devitrite (Na2Ca3Si6O16), V(O), atomic position 2i: 0.28, 1.0, 0.98; r2SCAN with HSE06 band edges (remark: further charges may be stable); transition level above valence band (+2/0): 3.03 eV; transition level below conduction band (+2/0): 3.06 eV
beta-Ga2O3 (C2/m), H(i)-Fe(Ga) pair; hybrid DFT (HSE06); binding energy (positive if they attract) (Fe_Ga(+1) + H_i(+1) → Fe_Ga–H_i(+2)): -0.31 eV; binding energy (positive if they attract) (Fe_Ga(0) + H_i(+1) → Fe_Ga–H_i(+1)): 0.02 eV; binding energy (positive if they attract) (Fe_Ga(-1) + H_i(+1) → Fe_Ga–H_i(0)): 0.70 eV
bixbyite In2O3 (Ia-3), Sn on In's site next to W on In's site; DFT (r2SCAN); binding energy (positive if they attract) (Sn_In(+1) + W_In(+3) → Sn_In–W_In(+4)): -0.99 eV
Na6MgS4 (sodium magnesium sulfide) (P63mc), Mg(i), defect formation energy minimized over growth conditions; r2SCAN with HSE06 band edges (remark: further charges may be stable); formation energy with Fermi level at valence band top (charge +2): -4.29 eV; formation energy with Fermi level at valence band top (charge +1): -0.88 eV; formation energy with Fermi level at valence band top (charge 0): 2.34 eV
BaYLaPdO5 (P4/mbm), random substitutional alloy; hybrid DFT (HSE06); computed band gap: 4.05 eV
Zn2SeS (R3m), S(Zn), Wyckoff 3a (0, 0, 0), at the chemical potential limit that most favors the defect; r2SCAN with HSE06 band edges (remark: further charges may be stable); formation energy with Fermi level in mid gap: 2.60 eV
PN2H (P212121), (0 1 0) slab, H-terminated, with N and N beneath, from the bulk band edges; DFT (r2SCAN); electron affinity: 2.20 eV
Mg3Au2Sn (P4/mmm), (001) surface, ending in Sn over Mg; DFT (r2SCAN); work function: 4.38 eV
BaMg(CO3)2 (R-3), Ba vacancy; r2SCAN with HSE06 band edges (remark: further charges may be stable); unpaired electrons (charge -1): 1; unpaired electrons (charge -2): 0.00
kesterite Ag2ZnSiSe4, N(Se), defect formation energy minimized over growth conditions; r2SCAN with HSE06 band edges; formation energy with Fermi level in mid gap: 2.59 eV
LiEr3Hg2 intermetallic (Cmmm), V(Hg)⁰, Hg-rich chemical potentials; DFT (r2SCAN); formation energy: 2.21 eV
δ′-SrSiO3, O(i), defect formation energy minimized over growth conditions; r2SCAN with HSE06 band edges (remark: further charges may be stable); formation energy with Fermi level at valence band top (charge 0): 2.54 eV; formation energy with Fermi level at valence band top (charge -1): 5.30 eV; formation energy with Fermi level at valence band top (charge -2): 8.45 eV